Calculated properties

Within HSE06, the F_i-H_i complex in IGZO (InGaZnO4) in P2/m (row-ordered Ga/Zn, q = +1, S = 1/2, approximately C1 symmetry) (remark: a lower, rearranged state exists) is found to have a net spin on all the F atoms of 0.01 electrons, a net spin on all the Ga atoms of -0.02 electrons, a net spin on all the H atoms of 0.00 electrons, a net spin on all the In atoms of 0.00 electrons, a net spin on all the O atoms of 1.00 electrons and a net spin on all the Zn atoms of 0.01 electrons.
Within PBEsol on HSE06 geometries, the F_O-P_Si complex in low quartz (silica) (spin-1/2 center with charge -1 and roughly C1 symmetry) (remark: this charge is never the stable one) is found to have a net spin on all the F atoms of 0.04 electrons, a net spin on all the O atoms of 0.30 electrons, a net spin on all the P atoms of 0.39 electrons and a net spin on all the Si atoms of 0.27 electrons.